Simulation summary

We ran r2SCAN+rVV10 on the etch step (*O)SiF3 + FNO(g) → *ONO + SiF4(g) (FNO breaking the last Si-O back bond; once the site has reacted with 2 HF) on α-cristobalite SiO2(101) slab terminated by 4.9 single Si–OH groups per nm² of surface (computational cell spanning 1.63 nm² in the surface plane) and found that its outward surface dipole change per cell from before to after the step, with any gas-phase product removed is 0.18 e Å.